First-principles data

## HfTi$_2$CrC$_4$ (#12), (010) facet, film thickness 6.1 Å
PBEsol results
γ$_{surf}$: 3.17 J/m^2

## Ta$_3$MoSi$_2$ (#42), (110) facet, film thickness 8.7 Å
PBEsol results
γ$_{surf}$: 2.69 J/m^2